HSE run on orthorhombic CV2 (Pbcn, no. 60), (110) face, 10.6 Å thick finished: electronic DOS in a window of about ±0.2 eV centered on the Fermi energy = 0.361 states/eV per atom
r²SCAN run on orthorhombic Sn2Ni8Sb (Immm, no. 71), (001) face, 5.5 Å thick finished: electronic DOS in a window of about ±0.2 eV centered on the Fermi energy = 0.792 states/eV per atom
MS-PBEl run on orthorhombic AlNi3 (Pmmn, no. 59), (100) face, 6.1 Å thick finished: electronic DOS in a window of about ±0.2 eV centered on the Fermi energy = 1.412 states/eV per atom
GAM run on tetragonal Ga5PtRh4 (P4/mmm, no. 123), (110) face, 8.3 Å thick finished: electronic DOS in a window of about ±0.2 eV centered on the Fermi energy = 0.459 states/eV per atom